## CuBiO3 [P21/c], (001) surface, 8.4 Å film
PBEsol+U results
valence band maximum below the vacuum level: 5.62 eV

## tetragonal TlNa₂PS₄(100) surface [No. 121], d_slab = 3.5 Å
HISS+SOC results
valence band maximum below the vacuum level: 6.53 eV

## Sr2BiI [R-3m], (11-20) surface, 9.7 Å film
r2SCAN meta-GGA results
valence band maximum below the vacuum level: 3.72 eV

## monoclinic HfSe₃ [No. 11], nanosheet, thickness of 3 layers
r2SCAN meta-GGA results
valence band maximum below the vacuum level: 5.53 eV

## BaSiTe3 [P-1], (100) surface, 22.6 Å film
r2SCAN meta-GGA results
valence band maximum below the vacuum level: 4.82 eV

## orthorhombic TaYO₄(100) surface [No. 31], d_slab = 3.5 Å
HSE06 hybrid DFT results
valence band maximum below the vacuum level: 6.88 eV

## monoclinic Ga₅P₄Sb(010) surface [No. 8], d_slab = 3.9 Å
r2SCAN meta-GGA results
valence band maximum below the vacuum level: 5.60 eV

## KLuO2 [P63/mmc], (11-20) surface, 5.0 Å film
HSE06 hybrid DFT results
valence band maximum below the vacuum level: 3.75 eV